| Compound | Functional | Remark | Bond dissociation energy (BDE) at 0 K [eV] |
|---|---|---|---|
| the gas-phase dissociation Se(OiPr)2 → Se(OiPr) + OiPr | ωB97M-V//ωB97X-D3(BJ) | not checked against measurements | 2.44 |
| the gas-phase dissociation Y(allyl)3 → Y(allyl)2 + allyl | r2SCAN-D4//ωB97X-D3(BJ) | not checked against measurements | 2.97 |